First-principles data

When an In atom (bonded to 5 O; 2.56 Å from the defect) at interstitial H (charge -1; as H on metal; nearest metals Zn at 1.6 Å, Zn at 1.7 Å, In at 2.6 Å, In at 2.7 Å and In at 3.5 Å) in a-In–Ga–Zn–O with cation ratio In:Ga:Zn = 3:1:1 is calculated with HSE06 on r2SCAN geometries (remark: such values missed their lab check, which had only other elements; a learned potential made the glass; usually not the lowest form at this charge; includes a lasting rearrangement of the glass), the quadrupole coupling C_Q of ¹¹⁵In is -334 MHz. We ran r²SCAN on an In atom (with a share of the trapped electrons; neighbours O at 2.14, 2.18, 2.26 and 2.56 Å; nearest metal Ga at 2.63 Å; 1.39 Å from the defect) at an O vacancy (charge 0; the missing O was bonded to 1 In and 2 Ga; nearest metals In at 1.4 Å, Ga at 2.0 Å, Ga at 2.5 Å, Zn at 3.5 Å and Ga at 3.5 Å) in a-In–Ga–Zn–O with cation ratio In:Ga:Zn = 2:3:1 (remark: such values missed their lab check, which had only other elements; a learned potential made the glass) and found that its quadrupole coupling C_Q of ¹¹⁵In is 339 MHz and its field-gradient asymmetry η is 0.60. We ran r²SCAN on an In atom (bonded to 5 O and 1 H; to 5 O without the defect; 2.44 Å from the defect) at interstitial H (charge -1; as H on metal; nearest metals Zn at 1.7 Å, In at 1.8 Å, In at 2.4 Å, In at 3.1 Å and Zn at 3.6 Å) in amorphous In-Ga-Zn oxide (In:Ga:Zn = 2:1:2) (remark: such values missed their lab check, which had only other elements; a learned potential made the glass; usually not the lowest form at this charge) and found that its quadrupole coupling C_Q of ¹¹⁵In is -144 MHz and its field-gradient asymmetry η is 0.84. When an In atom (neighbours O at 2.06, 2.09, 2.12, 2.19 and 2.32 Å; nearest metal In at 3.06 Å; 2.27 Å from the defect) at an O vacancy (charge +2; the missing O was bonded to 3 In; nearest metals In at 2.3 Å, In at 2.6 Å, In at 2.6 Å, Zn at 2.9 Å and In at 2.9 Å) in a-In–Ga–Zn–O with cation ratio In:Ga:Zn = 5:1:3 is calculated with LAK on r2SCAN geometries (remark: such values missed their lab check, which had only other elements; a learned potential made the glass), the quadrupole coupling C_Q of ¹¹⁵In is -213 MHz and the field-gradient asymmetry η is 0.40. We ran HSE06 on r2SCAN geometries on an In atom (bonded to 6 O; to 5 O without the defect; 3.80 Å from the defect) at interstitial H (charge -1; as H on metal; nearest metals Ga at 1.6 Å, Zn at 1.8 Å, Zn at 2.9 Å, Ga at 3.1 Å and Zn at 3.5 Å) in amorphous InGaZnO4 (remark: such values missed their lab check, which had only other elements; a learned potential made the glass; usually not the lowest form at this charge; includes a lasting rearrangement of the glass) and found that its quadrupole coupling C_Q of ¹¹⁵In is 184 MHz. When an In atom (bonded to 6 O; 3.88 Å from the defect) at an O vacancy holding one H (charge -1; as H on metal; the missing O was bonded to 3 In and 1 Zn; nearest metals Zn at 1.9 Å, In at 2.2 Å, In at 2.6 Å, In at 3.1 Å and Zn at 3.7 Å) in a-In–Ga–Zn–O with cation ratio In:Ga:Zn = 1:1:2 is calculated with LAK on r2SCAN geometries (remark: such values missed their lab check, which had only other elements; a learned potential made the glass; metals trap two of the electrons, and in HSE06 such forms are almost never as stable as charge +1; includes a lasting rearrangement of the glass), the quadrupole coupling C_Q of ¹¹⁵In is -278 MHz. When an In atom (bonded to 6 O; 3.24 Å from the defect) at interstitial H (charge -1; as a hydroxyl; nearest metals In at 2.6 Å, In at 2.7 Å, In at 3.0 Å, In at 3.2 Å and In at 3.2 Å) in non-crystalline In2O3 is calculated with r²SCAN (remark: such values missed their lab check, which had only other elements; a learned potential made the glass; it may ionize in a larger cell; metals trap two of the electrons, and in HSE06 such forms are almost never as stable as charge +1; includes a lasting rearrangement of the glass), the quadrupole coupling C_Q of ¹¹⁵In is 123 MHz and the field-gradient asymmetry η is 0.41. When an In atom (bonded to 6 O; 2.58 Å from the defect) at interstitial H (charge +1; as a hydroxyl; nearest metals Zn at 2.3 Å, In at 2.6 Å, In at 2.6 Å, Zn at 2.6 Å and In at 3.0 Å) in amorphous In-Ga-Zn oxide (In:Ga:Zn = 4:2:3) is calculated with LAK on r2SCAN geometries (remark: such values missed their lab check, which had only other elements; a learned potential made the glass; the structure isn't a minimum in HSE06; includes a lasting rearrangement of the glass), the quadrupole coupling C_Q of ¹¹⁵In is 159 MHz. We ran r²SCAN on an In atom (with a share of the trapped electrons; neighbours O at 2.24, 2.26, 2.29, 2.30 and 2.34 Å; nearest metal Ga at 2.61 Å; 2.34 Å from the defect) at interstitial H (charge -1; as a hydroxyl; nearest metals In at 2.3 Å, In at 2.4 Å, In at 2.4 Å, In at 2.8 Å and In at 2.9 Å) in a-In–Ga–Zn–O with cation ratio In:Ga:Zn = 3:1:2 (remark: such values missed their lab check, which had only other elements; a learned potential made the glass; it may ionize in a larger cell; metals trap two of the electrons, and in HSE06 such forms are almost never as stable as charge +1) and found that its quadrupole coupling C_Q of ¹¹⁵In is -180 MHz and its field-gradient asymmetry η is 0.14. We ran HSE06 on r2SCAN geometries on an In atom (bonded to 5 O at 2.03 to 2.44 Å) in a-In–Ga–Zn–O with cation ratio In:Ga:Zn = 3:2:1 (pristine, quenched model 2) (remark: such values missed their lab check, which had only other elements; a learned potential made the glass) and found that its quadrupole coupling C_Q of ¹¹⁵In is -285 MHz. When an In atom (bonded to 6 O; 3.34 Å from the defect) at an O vacancy holding one H (charge -1; as H on metal; the missing O was bonded to 3 In; nearest metals In at 2.1 Å, In at 2.2 Å, In at 2.3 Å, In at 2.6 Å and In at 3.6 Å) in amorphous In-Ga-Zn oxide (In:Ga:Zn = 10:1:1) is calculated with HSE06 on r2SCAN geometries (remark: such values missed their lab check, which had only other elements; a learned potential made the glass; it may ionize in a larger cell; metals trap two of the electrons, and in HSE06 such forms are almost never as stable as charge +1; the sign means little, as η is near 1), the quadrupole coupling C_Q of ¹¹⁵In is -129 MHz. We ran HSE06 on r2SCAN geometries on an In atom (bonded to 5 O; to 4 O without the defect; 3.32 Å from the defect) at interstitial H (charge +1; as a hydroxyl; nearest metals Zn at 2.5 Å, Zn at 2.5 Å, In at 2.7 Å, In at 2.9 Å and Zn at 3.1 Å) in indium zinc oxide (amorphous, 1 In per 2 Zn) (remark: such values missed their lab check, which had only other elements; a learned potential made the glass; includes a lasting rearrangement of the glass) and found that its quadrupole coupling C_Q of ¹¹⁵In is -170 MHz. We ran HSE06 on r2SCAN geometries on an In atom (bonded to 5 O and 1 H; to 5 O without the defect; 1.99 Å from the defect) at an O vacancy holding one H (charge +1; as H on metal; the missing O was bonded to 3 In; nearest metals In at 2.0 Å, In at 2.2 Å, In at 2.5 Å, Ga at 3.4 Å and In at 3.4 Å) in indium gallium oxide (amorphous, 1 In per 1 Ga) (remark: such values missed their lab check, which had only other elements; a learned potential made the glass) and found that its quadrupole coupling C_Q of ¹¹⁵In is -375 MHz. We ran r²SCAN on an In atom (bonded to 5 O; 3.29 Å from the defect) at an O vacancy holding two H (charge +2; as one H on metal and a hydroxyl; the missing O was bonded to 3 In and 1 Zn; nearest metals Zn at 1.8 Å, In at 2.1 Å, In at 2.4 Å, In at 2.4 Å and Ga at 3.8 Å) in amorphous In-Ga-Zn oxide (In:Ga:Zn = 2:1:1) (remark: such values missed their lab check, which had only other elements; a learned potential made the glass) and found that its quadrupole coupling C_Q of ¹¹⁵In is 123 MHz and its field-gradient asymmetry η is 0.34. We ran r²SCAN on an In atom (bonded to 5 O; 2.61 Å from the defect) at an O vacancy (charge +2; the missing O was bonded to 4 In; nearest metals In at 2.1 Å, In at 2.3 Å, In at 2.6 Å, In at 2.7 Å and Zn at 3.0 Å) in indium zinc oxide (amorphous, 1 In per 1 Zn) (remark: such values missed their lab check, which had only other elements; a learned potential made the glass; includes a lasting rearrangement of the glass) and found that its quadrupole coupling C_Q of ¹¹⁵In is 209 MHz and its field-gradient asymmetry η is 0.05. We ran r²SCAN on an In atom (bonded to 5 O at 2.05 to 2.28 Å) in a-In–Ga–Zn–O with cation ratio In:Ga:Zn = 5:1:6 (pristine, quenched model 3) (remark: such values missed their lab check, which had only other elements; a learned potential made the glass) and found that its quadrupole coupling C_Q of ¹¹⁵In is 127 MHz and its field-gradient asymmetry η is 0.41. We ran LAK on r2SCAN geometries on an In atom (bonded to 6 O; 3.40 Å from the defect) at an O vacancy (charge +2; the missing O was bonded to 3 In; nearest metals In at 2.1 Å, In at 2.6 Å, In at 3.4 Å, In at 3.5 Å and In at 3.5 Å) in amorphous In-Zn oxide (In:Zn = 2:1) (remark: such values missed their lab check, which had only other elements; a learned potential made the glass) and found that its quadrupole coupling C_Q of ¹¹⁵In is -264 MHz. When an In atom (bonded to 6 O; 3.79 Å from the defect) at an O vacancy holding two H (charge 0; as two H on metals; the missing O was bonded to 3 In; nearest metals In at 2.0 Å, In at 2.1 Å, In at 2.3 Å, In at 2.8 Å and In at 3.3 Å) in indium zinc oxide (amorphous, 5 In per 1 Zn) is calculated with HSE06 on r2SCAN geometries (remark: such values missed their lab check, which had only other elements; a learned potential made the glass), the quadrupole coupling C_Q of ¹¹⁵In is 221 MHz. When an In atom (bonded to 5 O at 2.09 to 2.24 Å) in a-In–Ga–Zn–O with cation ratio In:Ga:Zn = 1:2:1 (pristine, quenched model 3) is calculated with r2SCAN with semicore states (remark: such values missed their lab check, which had only other elements; a learned potential made the glass), the quadrupole coupling C_Q of ¹¹⁵In is 243 MHz. We ran r²SCAN on an In atom (bonded to 5 O; to 6 O without the defect; 3.67 Å from the defect) at an O vacancy (charge +2; the missing O was bonded to 1 In and 2 Zn; nearest metals Zn at 2.2 Å, Zn at 2.3 Å, In at 2.4 Å, Zn at 3.1 Å and In at 3.1 Å) in a-In–Ga–Zn–O with cation ratio In:Ga:Zn = 2:1:3 (remark: such values missed their lab check, which had only other elements; a learned potential made the glass) and found that its quadrupole coupling C_Q of ¹¹⁵In is -165 MHz and its field-gradient asymmetry η is 0.60. We ran HSE06 on r2SCAN geometries on an In atom (bonded to 5 O; 3.82 Å from the defect) at an O vacancy (charge 0; the missing O was bonded to 4 Zn; nearest metals Zn at 1.5 Å, Zn at 1.8 Å, Zn at 1.9 Å, Zn at 2.8 Å and Zn at 3.3 Å) in a-In–Ga–Zn–O with cation ratio In:Ga:Zn = 1:1:4 (remark: such values missed their lab check, which had only other elements; a learned potential made the glass) and found that its quadrupole coupling C_Q of ¹¹⁵In is 259 MHz. We ran LAK on r2SCAN geometries on an In atom (bonded to 6 O at 2.12 to 2.29 Å) in indium gallium oxide (amorphous, 1 In per 2 Ga) (pristine, quenched model 2) (remark: such values missed their lab check, which had only other elements; a learned potential made the glass) and found that its quadrupole coupling C_Q of ¹¹⁵In is 195 MHz. We ran r²SCAN on an In atom (bonded to 6 O; 2.87 Å from the defect) at interstitial H (charge -1; as H on metal; nearest metals In at 1.8 Å, In at 2.0 Å, Ga at 2.4 Å, In at 2.9 Å and In at 3.5 Å) in indium gallium oxide (amorphous, 3 In per 1 Ga) (remark: such values missed their lab check, which had only other elements; a learned potential made the glass; usually not the lowest form at this charge; includes a lasting rearrangement of the glass) and found that its quadrupole coupling C_Q of ¹¹⁵In is -122 MHz and its field-gradient asymmetry η is 0.66. We ran HSE06 on r2SCAN geometries on an In atom (bonded to 6 O at 2.09 to 2.39 Å) in indium gallium oxide (amorphous, 1 In per 5 Ga) (pristine, quenched model 2) (remark: such values missed their lab check, which had only other elements; a learned potential made the glass) and found that its quadrupole coupling C_Q of ¹¹⁵In is 254 MHz.